hydroxylated monoclinic HfO2(-111), with 2.3 terminal OH and 2.3 bridging OH per nm², reaction O-H* + SnCl4 → O-SnCl3* + HCl (first ligand exchange), 1.31 nm² cell; rev-vdW-DF2//r2SCAN+rVV10 (remark: r2SCAN+rVV10 missed its lab check on barriers; a lower path may exist); E_act (adsorbed reactants → TS): 1.12 eV; ETS relative to the separated reactants: -0.59 eV; reverse energy barrier starting from an intermediate: 1.24 eV; effective activation barrier E_eff (maximum height of any state above any preceding state, desorption included): 1.26 eV
HfZrO4 [Pc], F on O's site next to Sc on Hf's site, polar orthorhombic phase, Hf and Zr in alternate (001) planes, charge +1, spin 1/2, on the O site with 2 Hf and 1 Zr at a mean 2.11 Å, about C1 symmetry, nucleus: Zr with 7 O at 2.09 to 2.24 Å, 2.16 Å from the atom with the most spin; r2SCAN on HSE06 geometries (remark: a lower, rearranged state exists); ⁹¹Zr quadrupole coupling constant CQ: 13.1 MHz; net spin within the atom's Voronoi cell: -0.014 electrons
α-Al2O3, pair made of interstitial O and Si at the Al position, charge 0, spin 1/2, about C1 symmetry, nucleus: O with 3 Al at 1.83 to 1.94 Å and 1 O at 1.89 Å, 1.89 Å from the atom with the most spin; r2SCAN on HSE06 geometries (remark: this charge is never the stable one; in a test radical the isotropic part was over 25% off the all-electron value); Fermi contact hyperfine coupling a_iso of ¹⁷O: -86.7 MHz; electron–nuclear dipolar coupling constant T for ¹⁷O (A∥ = A_iso + 2T): -79.9 MHz
triclinic Ge4Se3S [P-1, #2], Zn in an interstitial position, chemically ordered alloy; HSE06 (remark: a further charge may be stable; a lower state may be missing; this method missed its lab check); highest stable defect charge state: 2 e; q_min (lowest stable charge state): 0.00 e
Al2O3-on-GaN heterostructure with (0001) substrate orientation, O vacancy with added H (charge +3; 2.7 Å into the amorphous Al2O3 from the interface at the Ga face (0001) of GaN; nearest its centre are H at 0.0 Å, O at 1.0 Å and Al at 2.3 Å) in a stack; PBEsol on HSE06 geometries (remark: atoms' shifts narrowly missed their lab check; one small model of the interface; the glass has partly ordered; includes a wider rearrangement of the stack; atoms move off their sites; the passivant doesn't stay bonded at the defect); defect-induced initial-state Al 2p binding-energy shift for one atom 3.2 Å from the defect center (higher-valued of 2 site types at that distance): 1.02 eV; defect-induced initial-state Al 2p core-level shift for one atom 3.3 Å from the defect center: 0.62 eV; defect-induced initial-state O 1s core-level shift for one atom 3.3 Å from the defect center: 2.19 eV
zinc-blende GaAs [F-43m], B on Ga's site next to Mg on Ga's site, charge -1, Cs symmetry, local vibrational mode: the 6th highest of 6; r2SCAN; Δω_harm (²⁴Mg → ²⁶Mg at the defect Mg): -8.9 cm-1
cubic TiC [Fm-3m, #225], Be solute, rich limits from the elemental reference phases or the onset of spontaneous vacancy formation, neglecting secondary compound phases; PBEsol on r2SCAN geometries (remark: the same calculation in r2SCAN missed its lab check); Ti-rich equilibrium activation enthalpy of diffusion via V_C, with its most stable site as the zero of energy: 2.01 eV; C-rich equilibrium activation enthalpy of diffusion via V_C, with its most stable site as the zero of energy: 3.04 eV
CH3CH(CH3)OH* → CH3CH(CH3)O* + H* on acac-precovered Ru(0001) (2.5 acac/nm²), 1.59 nm² cell, acac: acetylacetonate; harmonic transition-state theory on r2SCAN+rVV10//rev-vdW-DF2 (remark: the same calculation in rev-vdW-DF2 missed its lab check on clean surfaces' barriers; the barrier may be too high, as the path starts above the reactants' lowest state; any barrier to entering the layer is left out; may be too fast, as any rise to the separated fragments isn't counted); log10 of the probability of reaction per impinging gas molecule at 300 °C, provided the layer does not block it: -2.4
aqueous deprotonation step [TaO(C6H4O2)(OH)2(H2O)]⁻ → [TaO(C6H4O2)(OH)3]²⁻ + H⁺, ligand, in any protonation state: catecholate; ωB97M-V/SMD//B3LYP-D4 with 12 explicit outer waters plus a DLPNO-CCSD(T) correction found without them (remark: the same calculation in ωB97M-V/SMD missed its lab check; the method's mean absolute error on like measurements is 1.9 log units); acid ionization constant (pK_a) at 25 °C: 8.2
amorphous In-Ga-Zn-O (In:Ga:Zn = 1:2:1), O atom (bonded to 2 Ga and 1 Zn; 3.37 Å from the defect) at an O vacancy holding one H (charge -1; as H on metal; the missing O was bonded to 2 Ga and 1 Zn; nearest metals Ga at 1.4 Å, Ga at 2.1 Å, Zn at 2.6 Å, Ga at 2.9 Å and Ga at 3.1 Å); LAK on r2SCAN geometries (remark: such values missed their lab check; a learned potential made the glass; it may ionize in a larger cell; metals trap two of the electrons, and in HSE06 such forms are almost never as stable as charge +1); ¹⁷O quadrupolar coupling constant C_Q: 5.14 MHz
4H-SiC [P63mc], interstitial Fe, 4H polytype, charge +2; r2SCAN (remark: such values missed their lab check; the frozen core may make Si's shifts 10 to 20% too large); average change in silicon 2p binding energy from its perfect-crystal value for 3 atoms 2.1 Å from the defect center (initial-state approximation): 1.35 eV; average change in silicon 2p binding energy from its perfect-crystal value for 3 atoms 2.6 Å from the defect center (initial-state approximation): 0.95 eV; average change in silicon 2p binding energy from its perfect-crystal value for 3 atoms 3.6 Å from the defect center (initial-state approximation): 0.76 eV
elementary step HCOOH* → HCO* + OH* on Mo(321) at an Cl precoverage of 7.2 nm⁻², cell cross-section 1.11 nm^2; optB88-vdW//rev-vdW-DF2 (remark: the same calculation in rev-vdW-DF2 missed its lab check on clean surfaces' barriers); reverse reaction barrier with respect to separately adsorbed products: 1.95 eV; difference in gas-referenced transition-state energy between the covered and clean surfaces (covered − clean): 0.95 eV
InGaZnO4 in the amorphous phase, O atom (bonded to 2 Ga and 1 Zn; 3.28 Å from the defect) at interstitial H (charge -1; as H on metal; nearest metals Zn at 1.6 Å, In at 1.9 Å, Zn at 2.5 Å, Ga at 3.5 Å and Ga at 3.5 Å); r2SCAN (remark: not checked against measurements; a learned potential made the glass; usually not the lowest form at this charge; without the cell's charged background, about 0.2 eV higher per unit of positive charge; with the core hole its sign may differ); O 1s BE shift (initial state only) vs. mean O BE of the defect-free film: -0.62 eV; initial-state contribution to the O 1s binding energy shift, referenced to the same atom with no defect present: -0.40 eV
C dangling bond on a top-layer C_Si antisite back-bonded to three C atoms near the polar-face SiO2/4H-SiC interface (model 4), 0.9 Å into the 4H-SiC from interface 1, the Si face, (0001), of 4H-SiC against SiO2, total charge -1, reaction: C-H → bare C + H in a nearby bond; HSE06 + transition-state theory with a kT/h prefactor (remark: one path at one site in one model; the bonds that change differ from those named; the products have a lower arrangement; this method missed its lab check); log10(k_rev/s⁻¹) with zero-point energy correction at 125 °C: -3.0; log10(k_rev/s⁻¹) with zero-point energy correction at 400 °C: 3.8
a-SiO2/a-InGaZnO4 stack, O atom (bonded to 1 H at 0.98 Å, 2 Zn at 2.04 to 2.06 Å and 1 In at 2.22 Å; bonded to the added H; 5.1 Å into the amorphous InGaZnO4 from the other interface) at an O vacancy with added 2 H (charge +4; 6.0 Å into the amorphous InGaZnO4 from the interface) in a stack; PBEsol ΔSCF on HSE06 geometries (remark: atoms' shifts narrowly missed their lab check; one small model of the interface; includes a wider rearrangement of the stack; an unsure alignment; the passivant doesn't stay bonded at the defect); O 1s CLS vs. mean BE inside defect-free a-InGaZnO4: 1.56 eV; initial-state (IS) core-level shift ΔEIS of O 1s, with the mean binding energy inside the defect-free amorphous InGaZnO4 taken as zero: 0.99 eV; screening contribution to the O 1s binding-energy shift with respect to the average inside the a-InGaZnO4 without the defect: 0.57 eV
amorphous Ga-Zn oxide (Ga:Zn = 1:1), Zn atom (bonded to 5 O at 1.99 to 2.47 Å), defect-free, quenched sample 7; HSE06 on r2SCAN geometries (remark: such values missed their lab check; a learned potential made the glass); ⁶⁷Zn C_Q: -21.3 MHz